Calculated properties

r2SCAN+rVV10 predicts that Fm-3m CaF2(110) on I-42m Cu2CdSnS4(001) has an interfacial work of separation of 0.412 J m-2, a shortest film–substrate distance of 2.21 Å and an interface dipole potential of -0.957 eV.
r2SCAN+rVV10 predicts that P63mc CuI(10-10) on Pm-3m BaSnO3(100) has an interfacial work of separation of 0.585 J m-2, a shortest film–substrate distance of 1.95 Å and an interface dipole potential of 0.626 eV.
r2SCAN+rVV10 predicts that hexagonal CdSe(11-20) grown on LaVO4(001) has an interfacial work of separation of 0.542 J m-2, a shortest film–substrate distance of 2.29 Å and an interface dipole potential of 0.294 eV.
r2SCAN+rVV10 predicts that P63mc GaN(0001)A on Fm-3m Li2O(111) has an interfacial work of separation of 2.70 J m-2, a shortest film–substrate distance of 1.90 Å and an interface dipole potential of 2.48 eV.
r2SCAN+rVV10 predicts that TiAl3(112) grown on IrO2(100) has an interfacial work of separation of 4.67 J m-2, a shortest film–substrate distance of 1.76 Å and a V_CPD of -2.01 eV.
r2SCAN+rVV10 gives P4/nmm AcOCl(001) on Fm-3m BaO(100) an interfacial work of separation of 0.264 J m-2, a shortest film–substrate distance of 3.31 Å and an interface dipole potential of 0.196 eV.
r2SCAN+rVV10 predicts that HfS2(0001) grown on cubic ZrO2(111), lattice match 2 has an interfacial work of separation of 0.305 J m-2, a shortest film–substrate distance of 2.92 Å and an interface dipole potential of 0.0225 eV.
r2SCAN+rVV10 predicts that Fm-3m Al(111) on I4/mmm Li2CN2(101) (remark: this method failed a lab check: work of separation) has an interfacial work of separation of 0.452 J m-2.
r2SCAN+rVV10 predicts that R-3 ZnGeO3(0001) on P63/mmc MoS2(0001) has an interfacial work of separation of 0.518 J m-2, a shortest film–substrate distance of 2.63 Å and an interface dipole potential of 0.530 eV.
r2SCAN+rVV10 gives Na(100) grown on IrAs3(100) (remark: this method failed a lab check: work of separation) an interfacial work of separation of 1.67 J m-2.
r2SCAN+rVV10 gives Ir(110) grown on WC(10-10) an interfacial work of separation of 5.63 J m-2, a shortest film–substrate distance of 1.96 Å and a V_CPD of -0.566 eV.
r2SCAN+rVV10 predicts that cubic CdSe(110) grown on AlAs(100) has an interfacial work of separation of 0.963 J m-2, a shortest film–substrate distance of 2.44 Å and an interface dipole potential of -0.834 eV.
r2SCAN+rVV10 predicts that Sn(110) grown on V(100), lattice match 4 has an interfacial work of separation of 2.85 J m-2, a shortest film–substrate distance of 2.68 Å and a V_CPD of 0.688 eV.
r2SCAN+rVV10 gives Im-3m Li(100) on Pnma PdGe(101) an interfacial work of separation of 2.13 J m-2, a shortest film–substrate distance of 2.46 Å and a V_CPD of -1.79 eV.
r2SCAN+rVV10 gives RbLuO2(10-14) grown on Y3TaO7(110) an interfacial work of separation of 1.23 J m-2, a shortest film–substrate distance of 2.18 Å and an interface dipole potential of -2.28 eV.
r2SCAN+rVV10 predicts that Na(110) on a BeAl2O4(100) (olivine structure) substrate (remark: this method failed a lab check: a work of adhesion's change between two substrates) has an interfacial work of separation of 1.35 J m-2, a Wad (capped at 2γ_metal) of 0.526 J m-2 and a θc of 0 °.